First-principles data

Crystal; Space group; Functional; Result
Hf2TaSi2; P4/mbm; r2SCAN meta-GGA; "mean Bader basin volume V_Bader of Hf 14.1 Å³; mean Bader basin volume V_Bader of Ta 19.0 Å³; mean Bader basin volume V_Bader of Si 19.1 Å³"
MgHg3S4; P-43m; r2SCAN+rVV10; "mean Bader basin volume V_Bader of Mg 6.4 Å³; mean Bader basin volume V_Bader of Hg 24.9 Å³; mean Bader basin volume V_Bader of S 29.2 Å³"
Y2CuInSe4; Cmcm; r2SCAN+rVV10; "mean Bader basin volume V_Bader of Y 15.2 Å³; mean Bader basin volume V_Bader of Cu 14.3 Å³; mean Bader basin volume V_Bader of In 26.8 Å³; mean Bader basin volume V_Bader of Se 32.1 Å³"
Ca5Mg2Ga; Pbam; r2SCAN meta-GGA; "mean Bader basin volume V_Bader of Ca 19.2 Å³; mean Bader basin volume V_Bader of Mg 53.7 Å³; mean Bader basin volume V_Bader of Ga 54.3 Å³"
HfFeIrSn; F-43m; r2SCAN meta-GGA; "mean Bader basin volume V_Bader of Hf 12.8 Å³; mean Bader basin volume V_Bader of Fe 13.6 Å³; mean Bader basin volume V_Bader of Ir 22.1 Å³; mean Bader basin volume V_Bader of Sn 17.0 Å³"
Sn2WF8; C2/m; r2SCAN+U+rVV10; "mean Bader basin volume V_Bader of Sn 22.2 Å³; mean Bader basin volume V_Bader of W 11.3 Å³; mean Bader basin volume V_Bader of F 15.5 Å³"
Zr2TiNi3PdAs4; Pm; r2SCAN meta-GGA; "mean Bader basin volume V_Bader of Zr 13.7 Å³; mean Bader basin volume V_Bader of Ti 10.7 Å³; mean Bader basin volume V_Bader of Ni 13.0 Å³; mean Bader basin volume V_Bader of Pd 18.9 Å³; mean Bader basin volume V_Bader of As 20.7 Å³"
Ba4Ir3O10; P21/c; r2SCAN meta-GGA; "mean Bader basin volume V_Bader of Ba 22.9 Å³; mean Bader basin volume V_Bader of Ir 11.9 Å³; mean Bader basin volume V_Bader of O 12.8 Å³"